tetragonal Ag4Zn5Al (P4/mmm) | HSE | density of states within about 0.2 eV of the Fermi level: 0.249 states/eV per atom
beta-ZrSi (Cmcm), (100) surface, 5.6 Å film | HSE | density of states within about 0.2 eV of the Fermi level: 0.545 states/eV per atom
Ni2Cu3Al3 (P-62m), (10-10) surface, 16.8 Å film | r²SCAN (remark: doubtful: the k-mesh, or the interpolation on it, may be too coarse) | density of states within about 0.2 eV of the Fermi level: 0.421 states/eV per atom
tetragonal MgIr2O6(001) surface (P4_2/mnm), d_slab = 4.6 Å | HSE | density of states within about 0.2 eV of the Fermi level: 0.650 states/eV per atom
FeCo6Ni2, thin (001)-oriented layer, ca. 10 Å thick, in the ordered crystal's own setting, outermost Co sites occupied by Pt | HSE | density of states within about 0.2 eV of the Fermi level: 0.343 states/eV per atom | spin polarisation near the Fermi level: -34.05 % | largest spin moment on one atom: 3.299 μB
TiMoVO6 (P42nm), (100) surface, 4.7 Å film | LDA | density of states within about 0.2 eV of the Fermi level: 0.614 states/eV per atom
tetragonal Zr3Fe2Ir(110) surface (P4/mmm), d_slab = 9.0 Å | SOGGA | density of states within about 0.2 eV of the Fermi level: 1.033 states/eV per atom | spin polarisation near the Fermi level: -37.02 % | largest spin moment on one atom: 1.746 μB
hexagonal PdAu3Cu2In3(10-10) surface (P-62m), d_slab = 13.2 Å | vdW-DF3-opt1 (remark: doubtful) | density of states within about 0.2 eV of the Fermi level: 0.323 states/eV per atom
cubic ScRhCuAl(110) surface (F-43m), d_slab = 13.1 Å | SG4 | density of states within about 0.2 eV of the Fermi level: 0.601 states/eV per atom
LuPtSn (P-62m), (10-10) surface, 19.1 Å film | HSE | density of states within about 0.2 eV of the Fermi level: 0.370 states/eV per atom
orthorhombic SrPdNiAl5(010) surface (Imm2), d_slab = 10.8 Å | HSE | density of states within about 0.2 eV of the Fermi level: 0.413 states/eV per atom
LiCrSe2, thin (11-20)-oriented layer, slab thickness ca. 7 Å, Miller indices {110} in the underlying cubic lattice, K substitution at the outermost Li positions | EV93 | density of states within about 0.2 eV of the Fermi level: 0.337 states/eV per atom | spin polarisation near the Fermi level: 100 % | largest spin moment on one atom: 3.151 μB